Calculated properties

Si on Ti's site in a stack of amorphous HfO2 between TiN(001) electrodes with 5.2 more O per nm² (0.9 Å from the electrode's outer plane at interface 1, at a site bonded to 5 N + 1 O, 8.6×10¹³ per cm²) was studied in LAK (remark: one site in one model; the defect moves or rebonds away from this site; includes another atom's leaving its site), where its Bader charge of the Si atom equals 3.26 e.

Within HSE, Si on Ru's site in a stack of amorphous HfO2 between Ru(0001) electrodes (electrode surface layer at interface 1, local coordination 1×Hf + 9×Ru, areal concentration 10.5×10¹³ cm⁻²) (remark: one site in one model; run without spin) is found to have a Bader charge of the Si atom of 0.15 e.

Within r²SCAN, a Si substitutional on P in cubic aluminum phosphide (remark: this charge state isn't settled) is found to have a Bader charge of the Si atom (defect charge +1) of -1.84 e.

Within r²SCAN, a substitutional Si atom in germanium is found to have a Bader charge of the Si atom (defect charge 0) of 0.31 e.

An interstitial Si atom in cubic scandium oxide (space group No. 206) was studied in r²SCAN, where its Bader charge of the Si atom (defect charge +4) equals 3.30 e, its Bader charge of the Si atom (defect charge +2) equals 1.91 e, its Bader charge of the Si atom (defect charge 0) equals 0.75 e, its Bader charge of the Si atom (defect charge -1) equals 0.37 e and its Bader charge of the Si atom (defect charge -2) equals -0.16 e.

A neutral Si atom on Al's site in clean (112̄0) surface of AlN (cell area 1.07 nm²) was studied in r2SCAN+rVV10 (remark: includes a rearrangement of the surface; the reference has a trapped carrier, so it depends on that one's depth; charges from the smooth valence density), where its Bader charge of the Si atom (in the fourth atomic layer) equals 3.04 e.

Within r2SCAN+rVV10, a top Si atom (originally bonded to 3 O and 1 F) carrying 1 dmae (the surface has 1 F fewer; dmae = 2-dimethylaminoethoxide) on α-cristobalite SiO₂(101) at a surface fluorine density of 4.9 nm⁻² (1.63 nm² supercell) is found to have a Bader charge of the Si atom of 3.33 e, a total Bader charge of the ligands of -0.74 e, an outward displacement of the Si atom of 0.17 Å, a length of the Si atom's shortest bond to the surface of 1.65 Å and a number of the Si atom's remaining bonds to the surface of 3.

A Si substitutional on Te in rhombohedral antimony telluride (space group No. 166) (lattice site of multiplicity 3 and Wyckoff letter a, bonded to 6 Sb, bond lengths averaging 3.17 Å) was studied in r2SCAN+rVV10, where its Bader charge of the Si atom (defect charge -2) equals -0.33 e.